{"formula": "Gd2Cu9Fe3Sb7", "sg": "P-6", "xc": "PBE+U", "total magnetic moment per atom [μB per atom]": 1.02}
{"formula": "Pb2TiRuO6", "sg": "Pmm2", "case": "biaxially strained by -0.8% in the (001) plane", "xc": "HSE06", "total magnetic moment per atom [μB per atom]": 0.20}
{"formula": "MnFeNi2", "sg": "Pmm2", "case": "-3.6% uniaxial deformation along [100], cell otherwise fixed", "xc": "SCAN", "remark": "doubtful: the result may owe much to the strain of another method's geometry", "total magnetic moment per atom [μB per atom]": 1.70}
{"formula": "Ba2RuSnO6", "sg": "P4/mmm", "case": "+2% uniaxial strain along [100]", "xc": "PBE", "total magnetic moment per atom [μB per atom]": 0.22}
{"formula": "CsIn2FeF10", "sg": "Pmma", "xc": "r2SCAN", "total magnetic moment per atom [μB per atom]": 0.00}
{"formula": "FeCl3", "sg": "Pm-3m", "case": "under 4 GPa", "xc": "PBEsol", "total magnetic moment per atom [μB per atom]": 0.00}
{"formula": "WVN2", "sg": "P4/mmm", "xc": "PBE", "total magnetic moment per atom [μB per atom]": 0.18}
{"formula": "Ba2HfMnO6", "sg": "P4/mmm", "xc": "HSE06", "remark": "not the ground state", "total magnetic moment per atom [μB per atom]": 0.30}